Calculated properties

| formula | system | method | remark | Al(film)–Cr(electrode) contacts per unit interface area [per nm²] | d_min(Al_film–Cr_electrode) [Å] | mean separation of film Al and electrode Cr atoms in contact across the interface [Å] |
|---|---|---|---|---|---|---|
| w-AlN(0001) capacitor (Cr(110) electrodes, shorted, V = 0) | 8 cation planes thick, bcc Cr strained to fit the film, abrupt single-domain model, at the interface that the polarization points toward | r2SCAN+rVV10 | not checked against measurements | 26.0 | 2.63 | 2.83 |